{"formula": "Zr4RuZn3", "sg": "P4/mmm", "xc": "r²SCAN", "formation energy from the elements [eV per atom]": -0.41}